Simulation summary

[r²SCAN+D3(BJ)-ATM] ordered SrSe1.5S1.5 (P1) (remark: doubtful: it includes the strain energy of another functional's geometry): mixing enthalpy with respect to Pc SrSe3 and Pc SrS3 = 0.653 meV/atom